DFT results

V6RhPd in Pm-3, no. 200
functional: PBEsol
bulk modulus B0: 226 GPa

Ca3Ag2Ga in P4/mmm, no. 123
functional: MACE-MPA-0 (machine-learned potential)
bulk modulus B0: 33 GPa

ZrIrCu in Cmcm, no. 63
functional: SevenNet-0 (machine-learned potential)
bulk modulus B0: 149 GPa

TaRu2Co in P4/mmm, no. 123
functional: PBEsol
bulk modulus B0: 293 GPa

Hf2TaTi3N6 in R32, no. 155
functional: PBEsol
bulk modulus B0: 294 GPa

Ba2SrO3 in Immm, no. 71
functional: PBEsol
bulk modulus B0: 81 GPa

Ba2CdSbO6 in Fm-3m, no. 225
functional: vdW-DF2
bulk modulus B0: 92 GPa

AgAlGeSe2S2 in C2, no. 5
functional: PBEsol
bulk modulus B0: 39 GPa